4H-SiC [P63mc], Al on Si's site next to interstitial O, 4H polytype, charge 0, Cs symmetry, local vibrational mode: the 2nd highest of 2, mostly of atoms other than the defect's O by DFT-r2SCAN (remark: may lie within the host's longitudinal optical band) -> squared amplitude of the normalized mass-weighted eigenvector on a C atom 1.38 Å from the defect O 0.76, squared amplitude of the normalized mass-weighted eigenvector on a nearby Si atom (larger value of 2 such atoms) 0.10, fractional contribution of a nearby silicon atom to the kinetic energy of the mode (lesser of 2 such contributions) 0.10